[r2SCAN+rVV10] InRa3S4Cl (space group I4/mcm): magnitude of e²qQ/h at the S site = 12.9 MHz, frequency of the uppermost S NQR line = 6.50 MHz, principal EFG component V_zz at the Cl site = 0.35 ×10²¹ V/m², η_Q(Cl) = 0.00, magnitude of e²qQ/h at the Cl site = 0.699 MHz, frequency of the uppermost Cl NQR line = 0.349 MHz
[r²SCAN] CaPtGe (space group Pnma): magnitude of e²qQ/h at the Ge site = 40.8 MHz, frequency of the uppermost Ge NQR line = 6.80 MHz
[r²SCAN] MgInIO6 (space group P-31c): magnitude of e²qQ/h at the In site = 162 MHz, frequency of the uppermost In NQR line = 27.1 MHz, principal EFG component V_zz at the I site = 1.83 ×10²¹ V/m², η_Q(I) = 0.00, magnitude of e²qQ/h at the I site = 30.5 MHz, frequency of the uppermost I NQR line = 9.16 MHz
[r2SCAN+rVV10] Bi3Y8AsTe4 (space group R-3m): magnitude of e²qQ/h at the As site = 8.98 MHz, frequency of the uppermost As NQR line = 4.49 MHz
[r²SCAN] intermetallic BaScAu (space group P4/nmm): magnitude of e²qQ/h at the Sc site = 11.6 MHz, frequency of the uppermost Sc NQR line = 2.49 MHz
[r2SCAN+rVV10] AuRb2HCl6 (space group I4/mmm): magnitude of e²qQ/h at the H site = 0.032 MHz, frequency of the uppermost H NQR line = 0.024 MHz
[r²SCAN] magnesium copper silicide (Mg2Cu2Si) (space group C2/c): magnitude of e²qQ/h at the Cu site = 24.2 MHz, frequency of the uppermost Cu NQR line = 12.7 MHz, principal EFG component V_zz at the Si site = -2.48 ×10²¹ V/m², η_Q(Si) = 0.16
[r²SCAN] Sc12Cu6In (space group Im-3): magnitude of e²qQ/h at the Cu site = 40.2 MHz, frequency of the uppermost Cu NQR line = 23.0 MHz, principal EFG component V_zz at the In site = 0.00 ×10²¹ V/m²
[r²SCAN] titanium tantalum aluminum carbide (TiTaAlC) (space group P-6m2): magnitude of e²qQ/h at the Ta site = 974 MHz, frequency of the uppermost Ta NQR line = 209 MHz, principal EFG component V_zz at the C site = 0.21 ×10²¹ V/m², η_Q(C) = 0.00
[r2SCAN+rVV10] rubidium silver copper chloride (Rb2AgCuCl4) (space group Fddd): magnitude of e²qQ/h at the Cl site = 13.8 MHz, frequency of the uppermost Cl NQR line = 7.75 MHz
[r²SCAN] KCeBe2H8 (space group R-3m): magnitude of e²qQ/h at the Be site = 0.505 MHz, frequency of the uppermost Be NQR line = 0.252 MHz
[r2SCAN+rVV10] cesium ruthenium chloride (Cs2RuCl6) (space group Fm-3m): magnitude of e²qQ/h at the Ru site = 236 MHz, frequency of the uppermost Ru NQR line = 70.6 MHz, principal EFG component V_zz at the Cl site = 17.9 ×10²¹ V/m², η_Q(Cl) = 0.30, magnitude of e²qQ/h at the Cl site = 35.4 MHz, frequency of the uppermost Cl NQR line = 18.0 MHz